With DFT (PBEsol), we obtain for ordered Sc₀.₆Al₀.₄N [R3̄m, no. 166] (-0.5% uniaxial strain along [0001]) a mean transverse normal strain of 0.083 %.

Calculations on beta-H₂CdO₂ (-1.5% uniaxial strain along [0001]) with PBE+D3(BJ) yield a mean transverse normal strain of 0.230 %.

With DFT (PBE), we obtain for O3-NaScO2 [R-3m] (-2.4% uniaxial strain along [0001]) a mean transverse normal strain of 0.297 %.

Calculations on TaNbVC2 [R3m] (+1.5% uniaxial strain along [0001]) with r2SCAN meta-GGA yield a mean transverse normal strain of -0.397 %.

With r2SCAN meta-GGA, we obtain for Hf₃Cu₄Ge₂ [P6̄2m, no. 189] (+3.6% uniaxial strain along [11-20]) a mean transverse normal strain of -1.053 %.

With DFT (PBEsol), we obtain for Pr₂O₃ (dipraseodymium trioxide) [P3̄m1, no. 164] (-1.5% uniaxial strain along [1-100]) a mean transverse normal strain of 0.650 %.

With DFT (PBE), we obtain for 8H-zinc monosulfide (-0.75% uniaxial strain along [0001]) a mean transverse normal strain of 0.177 %.

Calculations on LiPtF6 [R-3] (-1% uniaxial strain along [0001]) with DFT (PBE) yield a mean transverse normal strain of 0.437 %.

Calculations on Mo2S3Te [P3m1] (+4.5% uniaxial strain along [0001]) with PBE+D3(BJ) yield a mean transverse normal strain of -0.166 %.

Calculations on Na2LaNdO4 [I-4m2] (+2% uniaxial strain along [110]) with DFT (PBEsol) yield a mean transverse normal strain of -0.729 %.

Calculations on MgZn₅O₆ [P3m1, no. 156] (-1.5% uniaxial strain along [1-100]) with DFT (PBEsol) yield a mean transverse normal strain of 0.545 %.

Calculations on In₄Ga₂Sb₃As₃ [P4̄m2, no. 115] (+3% uniaxial strain along [110]) with DFT (PBE) yield a mean transverse normal strain of -0.963 %.

Calculations on alpha-nickel sulphide (+0.75% uniaxial strain along [1-100]) with DFT (PBE) yield a mean transverse normal strain of -0.313 %.

Calculations on h-BN [P63/mmc] (-1.6% uniaxial strain along [0001]) with rev-vdW-DF2 yield a mean transverse normal strain of -0.004 %.

Calculations on Pb₂ZrTiO₆ (lead zirconate titanate 50/50) [I4mm, no. 107] (+1.5% uniaxial strain along [001]) with DFT (PBE) yield a mean transverse normal strain of -0.335 %.

Calculations on Mg6CdZnO8 [P4/mmm] (-1% uniaxial strain along [001]) with DFT (PBEsol) yield a mean transverse normal strain of 0.292 %.

With DFT-LDA, we obtain for TaNbVN₃ [P3m1, no. 156] (+2% uniaxial strain along [1-100]) a mean transverse normal strain of -0.414 %.

Calculations on ordered Hf₀.₅Zr₀.₅Se₂ [I4̄m2, no. 119] (-3% uniaxial strain along [001]) with DFT (PBEsol) yield a mean transverse normal strain of 0.160 %.

Calculations on MgInAlO₄ [R3m, no. 160] (-2.4% uniaxial strain along [0001]) with DFT (PBEsol) yield a mean transverse normal strain of 0.747 %.

Calculations on CuS (copper(II) sulphide) [P4₂/mmc, no. 131] (-0.8% uniaxial strain along [100]) with DFT (PBEsol) (remark: doubtful) yield a mean transverse normal strain of 0.292 %.

With DFT (PBEsol), we obtain for HfNbP2 [P-6m2] (+0.75% uniaxial strain along [1-100]) a mean transverse normal strain of -0.226 %.

With DFT (PBE), we obtain for MnVN₂ [R3̄m, no. 166] (-3% uniaxial strain along [11-20]) a mean transverse normal strain of 0.795 %.

Calculations on HfNb₂Mo₃N₆ [P3m1, no. 156] (-3% uniaxial strain along [1-100]) with r2SCAN meta-GGA yield a mean transverse normal strain of 0.779 %.

Calculations on Fe₅Co₄Pt₂Ni₃ [P4mm, no. 99] (-1.5% uniaxial strain along [001]) with DFT (PBE) yield a mean transverse normal strain of 0.638 %.